{"compound": "GdAgCu4", "space_group": "F-43m", "system": "neutral silver antisite on the copper site, 24-site supercell", "method": "DFT-PBEsol", "density of states within about 0.4 eV of the Fermi level [states/eV per atom]": 0.493, "spin polarisation near the Fermi level [%]": -11.06, "net spin moment of the cell [μB]": 28.77, "largest spin moment on one atom [μB]": 7.004}
{"compound": "Nb4N5", "space_group": "I4/m", "method": "r²SCAN+SOC", "density of states within about 0.4 eV of the Fermi level [states/eV per atom]": 0.226}
{"compound": "LiMoOsAl", "space_group": "F-43m", "system": "neutral Al-on-Li antisite, 32-atom cell", "method": "revTPSS", "density of states within about 0.4 eV of the Fermi level [states/eV per atom]": 0.306}
{"compound": "Ag17PdZn2Al4", "space_group": "I4mm", "method": "DFT (LDA)", "density of states within about 0.4 eV of the Fermi level [states/eV per atom]": 0.310}
{"compound": "Sc4PAsBi2", "space_group": "P2/m", "system": "neutral missing scandium atom (next to 2 As, 3 Bi and 1 P), 32-site supercell", "method": "DFT-PBEsol", "density of states within about 0.4 eV of the Fermi level [states/eV per atom]": 0.419}
{"compound": "AuAg4In7", "space_group": "Amm2", "system": "neutral boron interstitial, 24-site supercell", "method": "DFT-r2SCAN", "density of states within about 0.4 eV of the Fermi level [states/eV per atom]": 0.331}
{"compound": "BaMg2AgIn", "space_group": "I4mm", "system": "zinc substitutional on silver, x_Zn = 11.1%", "method": "MS-PBEl", "density of states within about 0.4 eV of the Fermi level [states/eV per atom]": 0.670}
{"compound": "CaAu5GaGe", "space_group": "Imm2", "method": "rev-vdW-DF2", "density of states within about 0.4 eV of the Fermi level [states/eV per atom]": 0.368}
{"compound": "HfNb5Mn4Ru2", "space_group": "I4mm", "system": "dopants far apart", "method": "HSEsol", "density of states within about 0.4 eV of the Fermi level [states/eV per atom]": 0.279}
{"compound": "Mg2ZrFeRh4", "space_group": "P4/mmm", "system": "cadmium substitutional on magnesium (site 2 of 2), sublattice concentration 1/8", "method": "r²SCAN+rVV10", "density of states within about 0.4 eV of the Fermi level [states/eV per atom]": 0.271, "spin polarisation near the Fermi level [%]": 2.91, "net spin moment of the cell [μB]": 17.19, "largest spin moment on one atom [μB]": 3.503}
{"compound": "Ni5GeAs", "space_group": "P4/mmm", "method": "DFT-r2SCAN", "density of states within about 0.4 eV of the Fermi level [states/eV per atom]": 0.530}
{"compound": "HoFe3C2", "space_group": "P6/mmm", "method": "DFT-r2SCAN", "density of states within about 0.4 eV of the Fermi level [states/eV per atom]": 0.900, "spin polarisation near the Fermi level [%]": -65.78, "largest spin moment on one atom [μB]": 3.524}